Computed values

K2LiGaF6 (No. 225), F-site vacancy by r2SCAN with HSE06 band edges -> number of unpaired electrons (q = +1) 0.00, number of unpaired electrons (q = 0) 1, number of unpaired electrons (q = -1) 0.00
Zn3P2S8 (P-4n2), N on S's site, site 8i at 0.02 0.75 0.86 by r2SCAN with HSE06 band edges (remark: further charges may be stable) -> charge-state transition level (0/-) referenced to the VBM 0.91 eV, charge-state transition level (0/-) under the CBM 2.54 eV